- InSbS (C2/m): a photodiode's simulation (drift-diffusion, with HSE06's gap and carriers and r2SCAN+rVV10's spectrum) bandwidth-efficiency product (BEP) 0.00 GHz, quantum efficiency at a wavelength of 980 nm 0.00 %
- fcc Ca (Fm-3m): Meep, on r2SCAN image contrast of the mask's dense lines 96.4 %, two-pitch best-focus delta of the mask 22.2 nm
- OsTbB2 (Pnma): isotropic Eliashberg theory in r2SCAN superconducting critical temperature T_c from the isotropic Eliashberg equations 3.6 K
- Ag2Pd5Th (I4/mmm), (001) surface: r2SCAN+rVV10 surface energy 1.53 J/m^2
- V3Cu5RbO13 (P-1): r2SCAN+U (remark: the magnetic order is undecided) magnetization M 0.00 μ_B/atom
- CaNb2O(P4O13)(P2O7) (C2/m): r²SCAN clamped-ion permittivity ε_∞ computed with the r2SCAN functional 3.11
- Mg2AsN3 (Cmc21): G0W0 with spin-orbit coupling calculated VBM–CBM gap 4.66 eV
- K2NiF4-type RuBa2O4 (I4/mmm): r²SCAN plasma frequency anisotropy ω_p,mid/ω_p,max along the principal axes 0.40, solar-weighted absorptance of a planar surface 71 %, visible light transmittance of a film 10 nm thick 89 %, LSPR quality factor −ε′/ε″ (λ = 633 nm) 0.00, spectral reflectance at 633 nm 8 %